DFT results

compound, case, theory, remark, transition level below conduction band (0/-1) [eV], transition level above valence band (0/-1) [eV]
single N-for-O substitution in an amorphous InGaZnO4 model obtained by cooling at 270 K ps⁻¹, "at an O site originally bonded to Zn at 2.00 Å, Zn at 2.00 Å, In at 2.09 Å, Ga at 2.26 Å", DD-PBE0, "a learned potential made the glass; not checked against measurements, and a related check on crystals missed; a single hole may be bound too weakly; one site in one model", 0.83, 2.42